Σ5 (210)[001] symmetric tilt GB in CsCl-type NiAl with Mn on Ni sites, 1.36 solute atoms per nm²
functional: RPBE
remark: not checked against measurements
segregation energy relative to the equivalent site in bulk NiAl (negative if bound), most stable site: -0.32 eV